First-principles data

TiSi2(001) (Strukturbericht C54, clean surface), Cl atom (bonded to Mo, and to Ti of the surface; one of 3 alike) of intact adsorbed MoOCl4, at a coverage of 0.64/nm² / r²SCAN on r²SCAN+rVV10 geometries (remark: the thin slab distorts; the surface is metastable, as it has a lower form; partly dissociated, with a bond stretched by over 18%; at best metastable, as a reacted form is lower) / ground-state QTAIM charge of Cl: -0.62 e / Bader charge of Cl with the core hole (hole charge included): -0.04 e / adsorbate's uptake of Bader electrons in response to core ionisation (overstates the charge transfer): 0.57 / CLS_max − CLS_min for Cl 2p3/2 over like atoms (initial state): 0.20 eV
Si(100)-(2×1) with the dangling bond of every dimer atom saturated by one H, Cl atom (bonded to Mo, and to Si of the surface) of intact adsorbed MoOCl4, at a coverage of 0.85/nm² / r²SCAN on r²SCAN+rVV10 geometries (remark: partly dissociated, with a bond stretched by over 18%; at best metastable, as a reacted form is lower; a bond of the surface opens) / ground-state QTAIM charge of Cl: -0.71 e / Bader charge of Cl with the core hole (hole charge included): -0.04 e / adsorbate's uptake of Bader electrons in response to core ionisation (overstates the charge transfer): 0.18
bare Pt(111), Cl atom (in Cl3Si; bonded to Si; one of 2 alike) of reacted SiHCl3 (split into Cl3Si (on Pt) and H (on Pt)), coverage 0.94 per nm² / r²SCAN on r²SCAN+rVV10 geometries (remark: other products may be lower) / ground-state QTAIM charge of Cl: -0.72 e / Bader charge of Cl with the core hole (hole charge included): -0.03 e / adsorbate's uptake of Bader electrons in response to core ionisation (overstates the charge transfer): 0.59
monoclinic ZrO2 (space group P21/c), Cl on O's site next to a vacancy of O, charge +1, on the O site with 3 Zr at 2.05 to 2.16 Å, atom: Cl with 4 Zr at 2.48 to 2.72 Å and 7 O at 2.58 to 3.06 Å, part of the defect / DFT-r2SCAN / Cl Bader charge q (ground state): -0.75 e
GaAs(110) (clean surface), Cl atom (bonded to Ga of the surface) of reacted Si2Cl6 (split into Cl5Si2 (on As) and Cl (on Ga)), at a coverage of 0.74/nm² / r²SCAN on r²SCAN+rVV10 geometries (remark: other products may be lower) / ground-state QTAIM charge of Cl: -0.62 e / Bader charge of Cl with the core hole (hole charge included): 0.05 e / adsorbate's uptake of Bader electrons in response to core ionisation (overstates the charge transfer): 0.24
α-quartz SiO2(0001) with 9.7 geminal silanols per nm², Cl atom (bonded to Si; one of 2 alike) of intact adsorbed SiCl2, coverage 0.70 per nm² / r²SCAN on r²SCAN+rVV10 geometries / ground-state QTAIM charge of Cl: -0.76 e / Bader charge of Cl with the core hole (hole charge included): 0.00 e / adsorbate's uptake of Bader electrons in response to core ionisation (overstates the charge transfer): 0.10 / CLS_max − CLS_min for Cl 2p3/2 over like atoms (initial state): 0.07 eV
an extra Cl atom in amorphous Ta50Si20N30, in one cell, at the most stable site, with nearby atoms Ta 2.48, Ta 2.48, Ta 2.55, N 2.75, N 2.78, N 2.81, Ta 2.89, Ta 3.04 Å away / DFT-r2SCAN (remark: a most stable site has a host atom moved to another place, and a lower one may have been missed; a learned potential made the glass) / atoms-in-molecules (AIM) net charge on the Cl atom: -0.74 e / approximate V̄_Cl per atom: 9.8 Å³ / greatest distance moved by a host atom (one of the nitrogen atoms): 4.28 Å
bare Al(111) slab, Cl atom (in Cl3Si; bonded to Si; one of 3 alike) of the adsorbed product of the step SiCl4 → SiCl3* + Cl*, at a coverage of 0.91/nm² / r²SCAN on r²SCAN+rVV10 geometries (remark: the product may have lower forms) / ground-state QTAIM charge of Cl: -0.76 e / Bader charge of Cl with the core hole (hole charge included): -0.06 e / adsorbate's uptake of Bader electrons in response to core ionisation (overstates the charge transfer): 0.47
W(110) with half a monolayer of O adsorbed at three-fold hollows in a (2×1) pattern, Cl atom (bonded to 3 W of the surface) of reacted SiMe3Cl (split into C3H9Si (on O) and Cl (on W)), at a coverage of 0.88/nm² / r²SCAN on r²SCAN+rVV10 geometries (remark: other products may be lower) / ground-state QTAIM charge of Cl: -0.57 e / Bader charge of Cl with the core hole (hole charge included): -0.05 e / adsorbate's uptake of Bader electrons in response to core ionisation (overstates the charge transfer): 0.49
InP(110) (clean surface), Cl atom (bonded to In of the surface) of reacted Si2Cl6 (split into Cl5Si2 (on P) and Cl (on In)), at a coverage of 0.68/nm² / r²SCAN on r²SCAN+rVV10 geometries (remark: other products may be lower) / ground-state QTAIM charge of Cl: -0.64 e / Bader charge of Cl with the core hole (hole charge included): 0.05 e / adsorbate's uptake of Bader electrons in response to core ionisation (overstates the charge transfer): 0.25
La2O3(0001) (hexagonal phase, clean surface), Cl atom (bonded to 2 La of the surface) of reacted Si2Cl6 (split into Cl4Si2 (on La and O) and 2 × Cl (on La)), at a coverage of 0.83/nm² / r²SCAN on r²SCAN+rVV10 geometries (remark: other products may be lower; a little less sure, as it converged slowly) / Bader charge of Cl with the core hole (hole charge included): 0.01 e / adsorbate's uptake of Bader electrons in response to core ionisation (overstates the charge transfer): 0.17